| formula | space group | system | method | remark | initial-state EB(defective) − EB(pristine) for Mo 3d, averaged over 2 atoms 2.2 Å from the defect center [eV] | initial-state EB(defective) − EB(pristine) for S 2p, averaged over 2 atoms 2.8 Å from the defect center [eV] | initial-state ΔBE(Mo 3d) vs. defect-free crystal (single atom at r = 2.9 Å from defect center) [eV] | initial-state ΔBE(S 2p) vs. defect-free crystal (single atom at r = 3.1 Å from defect center) [eV] | initial-state EB(defective) − EB(pristine) for S 2p, averaged over 2 atoms 3.2 Å from the defect center [eV] | average initial-state S 2p core-level shift (CLS, binding-energy scale) from pristine bulk for 2 atoms in the shell 3.5 Å from the defect center, lower in value of the shell's 2 environments [eV] |
|---|---|---|---|---|---|---|---|---|---|---|
| 2H-MoS2 | P63/mmc | F on S's site, 2H polytype, at the measured lattice, charge -1 | r²SCAN | such values missed their lab check, which had only other elements | -0.22 | -0.32 | -1.17 | -0.48 | -0.41 | -0.50 |